Crystal, System, Method, Result
exit-channel complex of the gas-phase WH3Br2 + SiH4 → WH4Br + SiH3Br ligand exchange, spin multiplicity 2, ωB97X-D3(BJ), W–Br separation for the bond that undergoes scission in the reaction 2.81 Å; Mayer bond order for the tungsten–bromine bond that undergoes cleavage in the reaction 0.32; Si–H separation for the bond that undergoes scission in the reaction 2.26 Å; Mayer bond order for the silicon–hydrogen bond that undergoes cleavage in the reaction 0.11; d(W–H) for the bond formed by the reaction 1.70 Å; tungsten-hydrogen bond order from Mayer analysis for the bond that the reaction forms 0.85
insertion WBr5(g) + SiHCl(g) → W(SiHBrCl)Br4(g), -, ωB97X-D3(BJ), length of the reacting W–Br bond in the first reactant 2.39 Å; Mayer bond order (MBO) of the reactive W–Br bond in the first reactant 1.20; W Hirshfeld charge (first reactant) 0.39 e